First-principles data

Task: estimate the r2SCAN result for a trigonal intermetallic Li₅Al₄(011̄2) slab (space group P3̄m1).
Answer: work function 3.62 eV

Task: estimate the r2SCAN result for the (100) surface of Cu2In9N8 (space group I-4m2).
Answer: work function 4.47 eV

Q: What does r2SCAN give for a cubic intermetallic TaNb₆Al(211) slab (space group Pm3̄)?
A: The work function is 3.91 eV.

Q: What does r2SCAN give for a rhombohedral intermetallic La₂NiIr₃(011̄2) slab (space group R3̄m) (spin polarization neglected)?
A: The work function is 3.27 eV.

Task: estimate the r2SCAN+rVV10 result for a tetragonal indium telluride In₂Te(100) slab (space group P4/nmm).
Answer: work function 4.33 eV

Task: estimate the r2SCAN result for a tetragonal intermetallic LiInSn₂(111) slab (space group P4/mmm).
Answer: work function 3.95 eV

Task: estimate the r2SCAN+rVV10 result for a tetragonal scandium niobium telluride ScNb₄Te₄(100) slab (space group I4/m).
Answer: work function 4.23 eV

Task: estimate the r2SCAN result for the (10-12) surface of W5B2C4 (space group P63/mmc).
Answer: work function 4.81 eV

Q: What does r2SCAN give for a tetragonal intermetallic HfTaNi(101) slab (space group P4/mbm) (spin polarization neglected)?
A: The work function is 3.99 eV.

Task: estimate the r2SCAN result for a tetragonal intermetallic ScGaAl₂(112) slab (space group P4/mmm).
Answer: work function 3.94 eV

Task: estimate the r2SCAN result for the (101) surface of NiZnAl4 (space group P4/nbm) (no spin).
Answer: work function 4.49 eV

Task: estimate the PBEsol result for a Mn₂AlB₂ MAB phase(151) slab (space group Cmmm).
Answer: work function 4.66 eV

Q: What does r2SCAN give for a hexagonal iridium silicide Ir₂Si₃(0001) slab (space group P6₃/mmc)?
A: The work function is 4.67 eV.

Task: estimate the r2SCAN result for a tetragonal intermetallic Fe₈NiPd₃(113) slab (space group P4/mmm).
Answer: work function 4.77 eV

Q: What does r2SCAN give for a rhombohedral radium lead oxide Ra₃PbO(101̄4) slab (space group R3̄)?
A: The work function is 2.12 eV.

Task: estimate the r2SCAN+rVV10 result for a monoclinic niobium sulfide NbS₂(201̄) slab (space group C2/m).
Answer: work function 5.59 eV